DFT results

## MgB2C2 (Pnnm), (010) surface, ending in half a plane of Mg over BC
r2SCAN results
outer atoms move out from slab middle (Mg): -0.23 Å

## orthorhombic SrPdSb₂ (strontium palladium antimonide) (Cmcm, #63), (131) slab, outermost layer Pd, subsurface Sb
r2SCAN+rVV10 results
outer atoms move out from slab middle (Pd): -0.69 Å

## (101̄0)-oriented trigonal BiTiSbO₆ surface (P3̄1c, #163), outermost layer a half-occupied layer of Bi₂O₄, subsurface TiSb
r2SCAN results
outer atoms move out from slab middle (Bi): -0.14 Å

## C2H6K3O8P (P-1), (100) surface, ending in half a plane of O over H
r2SCAN+rVV10 results
outer atoms move out from slab middle (O): -0.91 Å

## tetragonal CaZn₂Si₂ (calcium zinc silicide) (I4/mmm, #139), (103) slab, outermost layer Zn, subsurface Si
r2SCAN results
outer atoms move out from slab middle (Zn): -0.28 Å

## YGe (I41/amd), (103) surface, ending in Y over Y and 2 Ge
r2SCAN results
outer atoms move out from slab middle (Y): -0.15 Å

## (101̄1)-oriented Chevrel-phase Mo₃S₄ surface, outermost layer S, subsurface MoS
r2SCAN results
outer atoms move out from slab middle (S): -0.01 Å

## orthorhombic CuCdVO₄ (copper cadmium vanadium oxide) (Cmcm, #63), (010) slab, outermost layer 2 O, subsurface Cu
r2SCAN results
outer atoms move out from slab middle (O): 0.01 Å

## monoclinic Ag₂ZnMnO₄ (silver zinc manganese oxide) (P2/m, #10), (111̄) slab, outermost layer O, subsurface O and Ag₂ZnMn
r2SCAN+U results
outer atoms move out from slab middle (O): -0.19 Å

## monoclinic KHC₂O₄ (monopotassium oxalate) (P2₁/c, #14), (112̄) slab, outermost layer O, subsurface K
r2SCAN+rVV10 results
outer atoms move out from slab middle (O): -0.83 Å

## trigonal Ti₂WO₆ (titanium tungsten oxide) (P3̄1m, #162), (101̄1) slab, outermost layer O, subsurface O and Ti
r2SCAN results
outer atoms move out from slab middle (O): -0.06 Å

## tetragonal Sr₅InGe₂ (strontium indium germanide) (I4/mcm, #140), (112) slab, outermost layer a half-occupied layer of Sr, subsurface Sr
r2SCAN results
outer atoms move out from slab middle (Sr): -0.26 Å

## TiRh3 (Pm-3m), (110) surface, ending in half a plane of Rh over TiRh
r2SCAN results
outer atoms move out from slab middle (Rh): -0.14 Å

## rhombohedral PtGaO₂ (platinum gallium oxide) (R3̄m, #166), (011̄2) slab, outermost layer O, subsurface PtGa
r2SCAN results
outer atoms move out from slab middle (O): 0.01 Å

## orthorhombic Mn₃Pd₅ intermetallic (Cmmm, #65), (221) slab, outermost layer Mn₃Pd₅, subsurface Mn₃Pd₅
r2SCAN results
outer atoms move out from slab middle (Pd): -0.04 Å
outer atoms move out from slab middle (Mn): -0.02 Å

## tetragonal Rh₂CoSn intermetallic (I4/mmm, #139), (101) slab, outermost layer a half-occupied layer of Co, subsurface Rh
r2SCAN results
outer atoms move out from slab middle (Co): -0.28 Å